Relaxed structures from a DFT study of Be on Si's site at the Frank partial of interstitial type in Si (Fd-3m)

They can include metastable forms and reference structures, such as a clean host or a free molecule. Learned potentials proposed many of the starting structures, and made any amorphous part.

The defect in the dipole's cell (BeSi623), relaxed in r2SCAN:
624
Lattice="20.0514 -20.3168 -0.0005 20.2121 20.3168 -0.0013 0 0 15.3992" pbc="T T T"
Si 25.357 -12.387 0.019
Si 18.643 -9.755 0.023
Si 14.116 -9.173 0.006
Si 20.895 -9.014 0.042
Si 14.135 -6.78 0.05
Si 25.557 6.786 0.041
Si 18.796 9.021 0.039
Si 25.574 9.178 0.003
Si 21.044 9.771 0.018
Si 14.336 12.404 0.02
Si 25.369 -10.043 0.061
Si 27.656 -9.516 0.104
Si 27.652 -7.133 0.121
Si 20.918 -6.662 0.086
Si 29.917 -6.551 0.132
Si 23.198 -5.974 0.105
Si 16.37 -5.909 0.08
Si 23.241 -3.597 0.144
Si 16.382 -3.528 0.128
Si 11.802 -2.82 0.126
Si 18.66 -2.747 0.136
Si 21.033 2.746 0.13
Si 27.891 2.825 0.118
Si 23.31 3.529 0.118
Si 16.451 3.599 0.143
Si 23.324 5.91 0.067
Si 16.493 5.978 0.102
Si 9.775 6.564 0.132
Si 18.772 6.668 0.08
Si 12.041 7.144 0.12
Si 12.039 9.528 0.104
Si 14.324 10.058 0.059
Si 29.935 -4.152 0.176
Si 25.527 -2.886 0.17
Si 18.709 -0.374 0.197
Si 20.983 0.373 0.195
Si 14.165 2.89 0.172
Si 9.758 4.165 0.177
Si 25.517 -0.464 0.28
Si 14.177 0.466 0.287
Si 11.916 -0.3 0.429
Si 27.776 0.308 0.423
Si 8.302 -1.342 1.471
Si 31.389 1.355 1.466
Si 6.015 -1.135 1.594
Si 33.736 -1.111 1.645
Si 33.676 1.152 1.59
Si 19.75 -19.138 1.742
Si 35.846 -1.939 1.729
Si 5.957 1.127 1.655
Si 3.848 1.962 1.733
Si 37.815 1.985 1.722
Si 22.09 18.354 1.725
Si 19.943 19.165 1.74
Si 17.56 -15.989 1.829
Si 19.756 -15.198 1.842
Si 6.387 -4.769 1.84
Si 8.505 -3.638 1.841
Si 31.185 3.65 1.836
Si 33.303 4.783 1.834
Si 19.937 15.22 1.849
Si 22.133 16.011 1.832
Si 24.118 -16.054 1.864
Si 13.078 -13.207 1.867
Si 26.441 -13.246 1.944
Si 19.751 -12.867 1.888
Si 15.262 -12.235 1.885
Si 21.987 -12.141 1.916
Si 15.273 -9.876 1.932
Si 10.804 -9.582 1.892
Si 10.856 -7.202 1.892
Si 33.33 -4.726 1.894
Si 35.626 -4.241 1.865
Si 6.363 4.744 1.895
Si 28.833 7.209 1.885
Si 22.191 9.03 1.946
Si 28.881 9.588 1.89
Si 24.419 9.887 1.925
Si 17.705 12.158 1.918
Si 24.429 12.246 1.886
Si 19.94 12.887 1.895
Si 26.613 13.221 1.867
Si 13.252 13.263 1.944
Si 28.741 -10.435 2.031
Si 22.002 -9.805 1.973
Si 24.28 -9.183 1.99
Si 17.505 -9.032 1.957
Si 30.999 -7.486 2.041
Si 24.304 -6.819 2.028
Si 17.518 -6.669 2.005
Si 26.584 -6.2 2.05
Si 12.981 -6.044 1.98
Si 19.78 -5.893 2.019
Si 12.97 -3.606 2.043
Si 26.723 3.607 2.034
Si 19.912 5.891 2.008
Si 26.713 6.045 1.969
Si 13.107 6.208 2.049
Si 22.174 6.667 1.988
Si 15.387 6.826 2.023
Si 8.694 7.501 2.041
Si 15.409 9.192 1.986
Si 17.684 9.82 1.961
Si 10.956 10.449 2.031
Si 26.621 -3.792 2.085
Si 19.811 -3.529 2.057
Si 28.899 -3.145 2.136
Si 15.232 -2.754 2.063
Si 22.098 -2.793 2.073
Si 22.122 -0.416 2.127
Si 17.57 0.412 2.131
Si 24.464 2.746 2.05
Si 17.593 2.791 2.072
Si 10.791 3.155 2.138
Si 19.88 3.525 2.052
Si 13.071 3.798 2.086
Si 15.306 -0.353 2.186
Si 24.387 0.35 2.178
Si 28.812 -0.706 2.422
Si 10.881 0.716 2.427
Si 8.828 -0.071 3.333
Si 30.862 0.085 3.328
Si 5.037 -1.925 3.541
Si 34.652 1.942 3.536
Si 32.536 -1.58 3.566
Si 2.883 -1.154 3.64
Si 36.808 1.179 3.638
Si 7.158 1.597 3.574
Si 20.763 -18.335 3.672
Si 36.845 -1.136 3.653
Si 2.848 1.161 3.659
Si 18.931 18.361 3.67
Si 20.83 -15.989 3.768
Si 23.049 -15.254 3.791
Si 16.462 -15.224 3.759
Si 16.43 -12.9 3.81
Si 23.074 -12.94 3.843
Si 18.646 -12.098 3.816
Si 11.951 -10.238 3.819
Si 9.708 -6.547 3.807
Si 5.184 -4.215 3.755
Si 9.729 -4.155 3.79
Si 32.248 -3.867 3.816
Si 7.444 3.884 3.818
Si 29.96 4.164 3.784
Si 34.506 4.233 3.751
Si 29.981 6.554 3.8
Si 32.114 7.714 3.794
Si 27.737 10.246 3.817
Si 21.05 12.114 3.824
Si 27.784 12.611 3.796
Si 23.263 12.921 3.807
Si 16.615 12.962 3.84
Si 23.227 15.244 3.763
Si 16.644 15.278 3.793
Si 18.862 16.017 3.77
Si 25.356 -12.387 3.869
Si 25.373 -10.043 3.913
Si 18.628 -9.753 3.902
Si 14.113 -9.182 3.862
Si 20.888 -9.027 3.909
Si 14.139 -6.788 3.903
Si 20.917 -6.674 3.943
Si 16.38 -5.936 3.948
Si 23.323 5.91 3.917
Si 18.772 6.668 3.93
Si 25.557 6.785 3.892
Si 18.796 9.021 3.889
Si 25.576 9.178 3.853
Si 21.044 9.771 3.868
Si 14.322 10.058 3.909
Si 14.335 12.404 3.869
Si 27.659 -9.516 3.952
Si 27.653 -7.133 3.971
Si 29.918 -6.55 3.981
Si 23.195 -5.979 3.958
Si 29.935 -4.151 4.026
Si 23.24 -3.602 3.995
Si 16.387 -3.545 3.985
Si 25.525 -2.888 4.02
Si 11.802 -2.821 3.976
Si 18.661 -2.756 3.99
Si 18.709 -0.379 4.048
Si 20.983 0.37 4.046
Si 21.032 2.744 3.98
Si 27.89 2.825 3.968
Si 14.165 2.89 4.021
Si 23.309 3.528 3.969
Si 16.451 3.599 3.993
Si 9.758 4.165 4.027
Si 16.493 5.978 3.951
Si 9.775 6.564 3.982
Si 12.04 7.144 3.97
Si 12.037 9.529 3.953
Si 25.516 -0.465 4.13
Si 14.177 0.465 4.136
Si 11.916 -0.301 4.278
Si 27.774 0.307 4.273
Si 8.303 -1.342 5.321
Si 31.388 1.355 5.316
Si 6.015 -1.135 5.444
Si 33.676 1.155 5.441
Si 33.735 -1.109 5.497
Si 5.958 1.128 5.504
Si 19.75 -19.136 5.593
Si 35.845 -1.938 5.579
Si 3.849 1.963 5.583
Si 37.815 1.991 5.572
Si 22.089 18.355 5.575
Si 19.943 19.167 5.59
Si 24.117 -16.052 5.715
Si 17.561 -15.98 5.681
Si 19.754 -15.184 5.692
Si 13.078 -13.206 5.715
Si 15.255 -12.232 5.738
Si 10.807 -9.583 5.745
Si 10.857 -7.202 5.741
Si 6.386 -4.769 5.69
Si 33.329 -4.727 5.744
Si 35.626 -4.241 5.715
Si 8.506 -3.638 5.691
Si 31.184 3.651 5.686
Si 6.363 4.745 5.746
Si 33.3 4.783 5.684
Si 28.834 7.209 5.736
Si 28.884 9.588 5.741
Si 24.43 12.246 5.736
Si 19.94 12.886 5.745
Si 26.613 13.221 5.717
Si 19.937 15.22 5.699
Si 22.132 16.011 5.682
Si 26.439 -13.245 5.795
Si 19.735 -12.845 5.764
Si 21.979 -12.129 5.763
Si 15.296 -9.87 5.777
Si 24.278 -9.187 5.836
Si 12.982 -6.046 5.829
Si 26.713 6.045 5.82
Si 22.174 6.667 5.838
Si 22.192 9.03 5.796
Si 15.409 9.192 5.836
Si 17.684 9.82 5.811
Si 24.42 9.887 5.775
Si 17.705 12.157 5.768
Si 13.252 13.262 5.794
Si 28.739 -10.435 5.882
Si 21.999 -9.79 5.852
Si 17.546 -9.126 5.896
Si 30.999 -7.486 5.891
Si 24.304 -6.822 5.88
Si 17.53 -6.735 5.869
Si 26.583 -6.201 5.899
Si 19.777 -5.918 5.881
Si 26.621 -3.793 5.935
Si 12.97 -3.607 5.891
Si 19.811 -3.545 5.91
Si 15.231 -2.754 5.91
Si 22.096 -2.8 5.924
Si 24.463 2.745 5.9
Si 17.593 2.791 5.921
Si 19.88 3.524 5.901
Si 26.722 3.607 5.884
Si 13.071 3.798 5.935
Si 19.912 5.89 5.858
Si 13.106 6.208 5.898
Si 15.387 6.826 5.873
Si 8.694 7.501 5.892
Si 10.955 10.448 5.881
Si 28.899 -3.145 5.985
Si 15.305 -0.353 6.033
Si 22.121 -0.421 5.978
Si 24.386 0.347 6.028
Si 17.57 0.411 5.979
Si 10.791 3.155 5.987
Si 28.811 -0.706 6.272
Si 10.881 0.716 6.276
Si 8.829 -0.071 7.183
Si 30.862 0.086 7.178
Si 5.037 -1.924 7.39
Si 32.534 -1.58 7.416
Si 7.159 1.597 7.424
Si 34.654 1.949 7.385
Si 20.763 -18.327 7.52
Si 2.883 -1.152 7.49
Si 36.845 -1.134 7.502
Si 2.847 1.164 7.508
Si 36.809 1.184 7.488
Si 18.93 18.362 7.52
Si 20.828 -15.979 7.615
Si 16.463 -15.206 7.606
Si 23.049 -15.249 7.641
Si 18.624 -11.952 7.628
Si 5.184 -4.214 7.605
Si 9.73 -4.156 7.639
Si 29.96 4.166 7.635
Si 34.509 4.242 7.6
Si 32.118 7.717 7.644
Si 27.784 12.611 7.646
Si 23.227 15.245 7.613
Si 16.644 15.278 7.643
Si 18.861 16.017 7.62
Si 16.459 -12.872 7.651
Si 23.07 -12.932 7.687
Si 25.354 -12.385 7.72
Si 11.96 -10.235 7.67
Si 14.127 -9.184 7.71
Si 20.787 -9.074 7.747
Si 14.142 -6.79 7.749
Si 9.709 -6.547 7.655
Si 32.248 -3.867 7.666
Si 7.444 3.885 7.668
Si 29.984 6.556 7.651
Si 25.557 6.785 7.742
Si 18.797 9.021 7.739
Si 25.577 9.178 7.702
Si 21.045 9.771 7.717
Si 27.737 10.246 7.667
Si 21.051 12.114 7.674
Si 14.335 12.403 7.72
Si 23.263 12.921 7.657
Si 16.615 12.961 7.689
Si 25.371 -10.04 7.761
Be 18.663 -9.697 7.752
Si 27.657 -9.517 7.804
Si 27.652 -7.133 7.821
Si 20.928 -6.713 7.793
Si 29.918 -6.551 7.831
Si 23.19 -5.981 7.806
Si 16.383 -5.934 7.781
Si 23.242 -3.603 7.845
Si 16.386 -3.545 7.827
Si 11.803 -2.821 7.824
Si 18.66 -2.757 7.835
Si 21.032 2.744 7.83
Si 27.891 2.826 7.818
Si 23.309 3.528 7.818
Si 16.451 3.6 7.842
Si 23.324 5.91 7.767
Si 16.493 5.978 7.801
Si 9.775 6.564 7.832
Si 18.772 6.668 7.779
Si 12.041 7.144 7.82
Si 12.036 9.528 7.803
Si 14.322 10.058 7.759
Si 29.935 -4.151 7.876
Si 25.526 -2.887 7.869
Si 18.709 -0.379 7.896
Si 20.982 0.369 7.895
Si 14.165 2.89 7.87
Si 9.758 4.165 7.877
Si 25.517 -0.465 7.98
Si 14.177 0.466 7.984
Si 11.916 -0.301 8.127
Si 27.775 0.308 8.123
Si 8.302 -1.342 9.17
Si 31.389 1.358 9.165
Si 6.015 -1.134 9.293
Si 33.736 -1.107 9.344
Si 33.676 1.157 9.289
Si 19.748 -19.133 9.44
Si 35.845 -1.937 9.428
Si 5.958 1.128 9.354
Si 3.85 1.964 9.432
Si 37.816 1.998 9.42
Si 22.089 18.356 9.424
Si 19.943 19.168 9.439
Si 17.561 -15.971 9.524
Si 19.747 -15.157 9.53
Si 19.726 -12.806 9.542
Si 17.555 -9.066 9.544
Si 6.386 -4.768 9.539
Si 8.506 -3.638 9.54
Si 31.187 3.654 9.535
Si 33.304 4.79 9.534
Si 19.937 15.22 9.549
Si 22.132 16.012 9.531
Si 24.117 -16.051 9.563
Si 13.088 -13.199 9.564
Si 26.44 -13.244 9.643
Si 15.267 -12.214 9.573
Si 21.976 -12.121 9.61
Si 15.308 -9.852 9.636
Si 22.007 -9.779 9.634
Si 10.808 -9.582 9.592
Si 10.858 -7.202 9.59
Si 33.33 -4.726 9.594
Si 35.626 -4.24 9.564
Si 6.364 4.745 9.596
Si 28.835 7.209 9.586
Si 22.192 9.03 9.645
Si 28.885 9.589 9.591
Si 24.42 9.887 9.624
Si 17.705 12.157 9.617
Si 24.43 12.246 9.586
Si 19.94 12.886 9.595
Si 26.613 13.221 9.566
Si 13.252 13.263 9.644
Si 28.74 -10.435 9.732
Si 24.284 -9.183 9.693
Si 30.999 -7.486 9.741
Si 24.308 -6.818 9.724
Si 17.516 -6.703 9.711
Si 12.982 -6.044 9.674
Si 19.773 -5.907 9.702
Si 12.97 -3.606 9.74
Si 26.723 3.607 9.734
Si 19.912 5.891 9.708
Si 26.714 6.045 9.67
Si 13.107 6.208 9.748
Si 22.174 6.667 9.688
Si 15.387 6.826 9.722
Si 8.694 7.501 9.742
Si 15.409 9.191 9.686
Si 17.684 9.82 9.66
Si 10.955 10.448 9.732
Si 26.586 -6.198 9.75
Si 26.622 -3.791 9.784
Si 19.812 -3.538 9.755
Si 28.9 -3.144 9.836
Si 15.231 -2.751 9.755
Si 22.096 -2.796 9.77
Si 22.122 -0.418 9.827
Si 17.57 0.412 9.828
Si 24.464 2.746 9.75
Si 17.593 2.792 9.77
Si 10.792 3.155 9.837
Si 19.88 3.525 9.751
Si 13.071 3.798 9.785
Si 15.305 -0.352 9.881
Si 24.387 0.349 9.877
Si 28.813 -0.705 10.122
Si 10.881 0.715 10.126
Si 8.828 -0.071 11.033
Si 30.863 0.087 11.027
Si 5.035 -1.923 11.239
Si 34.653 1.946 11.237
Si 32.536 -1.579 11.264
Si 2.881 -1.151 11.339
Si 36.845 -1.133 11.35
Si 36.809 1.184 11.334
Si 7.158 1.597 11.274
Si 20.761 -18.321 11.364
Si 2.844 1.166 11.357
Si 34.508 4.237 11.449
Si 18.93 18.363 11.368
Si 20.824 -15.971 11.453
Si 16.463 -15.216 11.457
Si 23.047 -15.249 11.489
Si 16.43 -12.892 11.496
Si 23.072 -12.934 11.529
Si 18.64 -12.074 11.501
Si 11.954 -10.233 11.521
Si 18.621 -9.728 11.543
Si 14.115 -9.174 11.548
Si 9.709 -6.547 11.504
Si 5.184 -4.214 11.454
Si 9.73 -4.155 11.489
Si 32.248 -3.866 11.515
Si 7.445 3.884 11.518
Si 29.962 4.166 11.484
Si 29.986 6.557 11.5
Si 32.121 7.718 11.491
Si 27.738 10.246 11.516
Si 21.051 12.113 11.524
Si 27.784 12.611 11.496
Si 23.263 12.922 11.506
Si 16.615 12.962 11.539
Si 23.227 15.245 11.462
Si 16.644 15.278 11.492
Si 18.862 16.018 11.469
Si 25.355 -12.385 11.568
Si 25.377 -10.041 11.611
Si 20.886 -9.019 11.576
Si 14.137 -6.781 11.599
Si 20.918 -6.665 11.631
Si 16.372 -5.907 11.62
Si 23.324 5.91 11.617
Si 18.772 6.668 11.629
Si 25.558 6.786 11.591
Si 18.797 9.021 11.588
Si 25.577 9.179 11.552
Si 21.045 9.771 11.567
Si 14.322 10.058 11.609
Si 14.336 12.403 11.569
Si 27.661 -9.516 11.657
Si 27.654 -7.132 11.671
Si 29.919 -6.55 11.682
Si 23.196 -5.975 11.652
Si 29.936 -4.151 11.725
Si 23.241 -3.598 11.693
Si 16.381 -3.528 11.679
Si 25.527 -2.886 11.719
Si 11.803 -2.82 11.673
Si 18.66 -2.75 11.682
Si 18.709 -0.375 11.745
Si 20.983 0.372 11.744
Si 21.033 2.746 11.68
Si 27.892 2.826 11.668
Si 14.165 2.89 11.719
Si 23.31 3.529 11.668
Si 16.451 3.6 11.692
Si 9.759 4.165 11.727
Si 16.493 5.978 11.651
Si 9.775 6.564 11.682
Si 12.041 7.144 11.67
Si 12.037 9.528 11.653
Si 25.517 -0.464 11.83
Si 14.177 0.466 11.833
Si 11.916 -0.301 11.977
Si 27.776 0.308 11.972
Si 8.302 -1.342 13.02
Si 31.389 1.356 13.015
Si 6.014 -1.134 13.143
Si 33.676 1.153 13.14
Si 33.736 -1.11 13.195
Si 5.956 1.128 13.204
Si 19.75 -19.133 13.287
Si 35.846 -1.938 13.276
Si 3.848 1.963 13.282
Si 37.814 1.989 13.272
Si 22.089 18.355 13.274
Si 19.944 19.169 13.287
Si 24.116 -16.052 13.412
Si 17.559 -15.985 13.376
Si 19.753 -15.189 13.39
Si 13.08 -13.205 13.414
Si 19.747 -12.856 13.427
Si 15.264 -12.229 13.429
Si 10.803 -9.581 13.442
Si 10.856 -7.201 13.441
Si 6.387 -4.769 13.389
Si 33.33 -4.726 13.443
Si 35.626 -4.24 13.413
Si 8.506 -3.638 13.39
Si 31.187 3.652 13.385
Si 6.362 4.745 13.445
Si 33.304 4.785 13.383
Si 28.835 7.209 13.435
Si 28.881 9.588 13.442
Si 24.43 12.246 13.435
Si 19.94 12.886 13.444
Si 26.614 13.222 13.416
Si 19.937 15.22 13.398
Si 22.133 16.012 13.381
Si 26.44 -13.245 13.492
Si 21.985 -12.137 13.461
Si 15.273 -9.871 13.475
Si 22.003 -9.801 13.505
Si 24.281 -9.181 13.536
Si 17.506 -9.023 13.493
Si 17.515 -6.661 13.548
Si 12.979 -6.04 13.524
Si 26.715 6.045 13.519
Si 22.174 6.668 13.538
Si 22.191 9.031 13.495
Si 15.409 9.191 13.536
Si 17.684 9.82 13.51
Si 24.419 9.887 13.474
Si 17.705 12.158 13.467
Si 13.252 13.263 13.493
Si 28.742 -10.435 13.583
Si 31 -7.486 13.591
Si 24.305 -6.817 13.574
Si 26.585 -6.199 13.599
Si 19.779 -5.889 13.561
Si 26.622 -3.791 13.634
Si 12.969 -3.603 13.591
Si 19.811 -3.525 13.605
Si 22.098 -2.792 13.621
Si 15.228 -2.743 13.608
Si 24.464 2.747 13.6
Si 17.594 2.793 13.62
Si 19.88 3.526 13.6
Si 26.724 3.608 13.583
Si 13.072 3.797 13.635
Si 19.912 5.891 13.557
Si 13.107 6.207 13.598
Si 15.387 6.826 13.572
Si 8.694 7.501 13.591
Si 10.957 10.449 13.583
Si 28.899 -3.145 13.685
Si 22.123 -0.415 13.677
Si 15.304 -0.347 13.733
Si 17.57 0.415 13.678
Si 24.388 0.351 13.727
Si 10.792 3.155 13.687
Si 28.812 -0.706 13.972
Si 10.881 0.715 13.976
Si 8.828 -0.071 14.883
Si 30.863 0.085 14.877
Si 5.037 -1.925 15.09
Si 32.536 -1.581 15.115
Si 7.157 1.597 15.123
Si 34.653 1.943 15.086
Si 20.762 -18.334 15.219
Si 2.883 -1.154 15.189
Si 36.845 -1.137 15.201
Si 2.848 1.161 15.207
Si 36.809 1.178 15.186
Si 18.932 18.363 15.218
Si 20.83 -15.991 15.311
Si 23.048 -15.255 15.34
Si 16.464 -15.225 15.308
Si 5.184 -4.215 15.304
Si 9.729 -4.155 15.34
Si 29.961 4.165 15.334
Si 34.507 4.234 15.3
Si 32.119 7.716 15.343
Si 27.783 12.611 15.346
Si 23.227 15.244 15.312
Si 16.645 15.279 15.341
Si 18.863 16.018 15.318
Si 16.428 -12.902 15.353
Si 23.075 -12.94 15.386
Si 18.642 -12.096 15.363
Si 11.953 -10.236 15.369
Si 9.708 -6.546 15.355
Si 32.247 -3.867 15.365
Si 7.445 3.884 15.367
Si 29.983 6.555 15.35
Si 27.734 10.246 15.366
Si 21.05 12.114 15.373
Si 23.263 12.921 15.356
Si 16.616 12.962 15.389
